Q: What does DFT (r2SCAN) give for CF2Y2 [P-3m1, No. 164]?
A: The volume is 14.7 Å³ per atom.

Q: What does the Bethe-Salpeter equation (on r2SCAN's bands) give for KPrS2 [R-3m, No. 166]?
A: The lowest singlet exciton binding energy from the Bethe–Salpeter equation is 0.427 eV, the energy of the first bright exciton relative to the lowest singlet exciton is 50 meV, the energy difference ΔE between the first non-dark singlet state and the lowest singlet state is 50 meV, the total oscillator strength of the lowest bright exciton is 4.71 per nm³, the lowest bright exciton oscillator strength for optimally polarised light is 7.1 per nm³ and the exciton singlet–triplet splitting is 134.2 meV.

Q: What does DFT (r2SCAN) give for OSn [P63mc, No. 186]?
A: The total magnetic moment per atom is 0.00 μ_B/atom.

Task: estimate the r2SCAN+U result for Ca4FeO5 [C2/m, No. 12].
Answer: G 77 GPa and Young's modulus 192 GPa